First-principles data

* Nb2 O9 Rb8 (space group P-1), native O interstitial: DFT-r2SCAN binding energy of one added O atom 1.04 eV, volume that one added O atom takes up 16.2 Å³, change of the cell's net moment with one O atom added 0.00 μB
* Cs5 Gd1 O4 (space group Cm), native O interstitial: DFT-r2SCAN binding energy of one added O atom 0.93 eV, volume that one added O atom takes up 6.9 Å³, change of the cell's net moment with one O atom added 0.00 μB
* Ba1 Cu2 La2 O6 (space group I4/mmm), native O interstitial: DFT-r2SCAN binding energy of one added O atom 1.39 eV, volume that one added O atom takes up 3.6 Å³, change of the cell's net moment with one O atom added 0.00 μB, size of the change of volume on adding one O atom 3.6 Å³
* Ba3 O5 Zr1 (space group P4/mmm), native O interstitial: DFT-r2SCAN binding energy of one added O atom 0.41 eV, volume that one added O atom takes up 8.8 Å³, change of the cell's net moment with one O atom added 0.00 μB
* K8 Nb2 O9 (space group P-1), native O interstitial: DFT-r2SCAN binding energy of one added O atom 0.94 eV, volume that one added O atom takes up 11.9 Å³, change of the cell's net moment with one O atom added 0.00 μB